Simulation summary

Q: What does PBEsol give for Au-site Hf (HfAu) in A15 Ta₃Au (substitution level 1/8)?
A: The density of states within about 0.4 eV of the Fermi level is 1.033 states/eV per atom.

Q: What does r2SCAN give for Ag-site Cd (CdAg) in BaSrPdAg (F4̄3m) (substitution level 1/8)?
A: The density of states within about 0.4 eV of the Fermi level is 0.543 states/eV per atom.

Q: What does LDA give for a neutral In vacancy defect (VIn) (next to 9 In) in CoIn₈ (P31m) (27-atom host supercell)?
A: The density of states within about 0.4 eV of the Fermi level is 0.610 states/eV per atom.

Q: What does r2SCAN give for Sc₁₆Se₁₅N (Im3̄m)?
A: The density of states within about 0.4 eV of the Fermi level is 0.593 states/eV per atom.

Task: estimate the HSE06+D3(BJ) result for a neutral Hf vacancy defect (VHf) in HfTaS₂Te₂ (P3m1) (24-atom host supercell).
Answer: density of states within about 0.4 eV of the Fermi level 0.432 states/eV per atom

Task: estimate the PBEsol result for a neutral Zn vacancy defect (VZn) (site 2 of 4) in Mg₃Zn₈Sn (P3m1) (36-atom host supercell).
Answer: density of states within about 0.4 eV of the Fermi level 0.307 states/eV per atom

Task: estimate the r2SCAN result for V₂Pd₉Ni (P4/mmm).
Answer: density of states within about 0.4 eV of the Fermi level 0.978 states/eV per atom, spin polarisation near the Fermi level 20.91 % and largest spin moment on one atom 1.559 μB

Q: What does HISS give for B-site Al (AlB) (site 3 of 3) in Hf₂B₃ (Cmcm) (substitution level 1/30)?
A: The density of states within about 0.4 eV of the Fermi level is 0.176 states/eV per atom.

Q: What does AM05 give for ordered Zr₀.₅Ti₁.₅TaGe₂ (Amm2)?
A: The density of states within about 0.4 eV of the Fermi level is 0.514 states/eV per atom.

Task: estimate the optPBE-vdW result for Mn-site Zn (ZnMn) in MnFe₄ (R3̄m) (substitution level 1/7).
Answer: density of states within about 0.4 eV of the Fermi level 1.110 states/eV per atom, spin polarisation near the Fermi level 35.65 %, net spin moment of the cell 62.8 μB and largest spin moment on one atom 2.089 μB

Task: estimate the SOGGA result for Ta₆C₅ (C2/m).
Answer: density of states within about 0.4 eV of the Fermi level 0.317 states/eV per atom

Q: What does PBEsol give for Cr-site Co (CoCr) in Hf₂CrN₃ (P3̄m1) (substitution level 1/8)?
A: The density of states within about 0.4 eV of the Fermi level is 0.264 states/eV per atom, the spin polarisation near the Fermi level is -34.34 %, the net spin moment of the cell is 15.98 μB and the largest spin moment on one atom is 2.016 μB.